{"formula": "SrCu2Al", "sg": "R3m", "xc": "r²SCAN", "σ_abs/V for a small spherical nanoparticle in water at λ = 400–700 nm [μm²/μm³]": 41, "σ_abs/V for a small spherical nanoparticle in water at λ = 700–1350 nm [μm²/μm³]": 4.9}
{"formula": "Zr3Zn2O", "sg": "P4132, cubic", "xc": "r²SCAN", "plasma energy [eV]": 2.35, "rms Fermi velocity ⟨v_F²⟩^(1/2) [×10⁵ m/s]": 2.25, "resistivity–mean free path product (ρλ) [×10⁻¹⁶ Ω m²]": 21.1, "degree of spin polarization of the current [%]": 23}
{"formula": "Ba2Mo2N5", "sg": "C2/m, monoclinic", "xc": "r²SCAN", "stiffness coefficient c44 [GPa]": 57.2, "stiffness coefficient c55 [GPa]": 56.8, "stiffness coefficient c66 [GPa]": 67.0, "stiffness coefficient c15 [GPa]": -9.5, "stiffness coefficient c25 [GPa]": 23.4, "stiffness coefficient c35 [GPa]": -6.8}
{"formula": "RbNa2InBr6", "sg": "R3, rhombohedral", "xc": "r2SCAN+rVV10", "mean net atomic charge of Rb from Bader analysis [e]": 0.85, "mean net atomic charge of Na from Bader analysis [e]": 0.88, "mean net atomic charge of In from Bader analysis [e]": 1.55, "mean net atomic charge of Br from Bader analysis [e]": -0.69}